TiW in Pm-3m, No. 221 (under biaxial strain of +1% in the (001) plane) was studied in PET-OMAD-S (machine-learned potential) (remark: without LO-TO splitting), where its highest-frequency Γ mode without LO–TO splitting equals 263 1/cm.
As2Ga5InN8 in P-42m, No. 111 was studied in MACE-MPA-0 (machine-learned potential) (remark: without LO-TO splitting), where its highest-frequency Γ mode without LO–TO splitting equals 521 1/cm.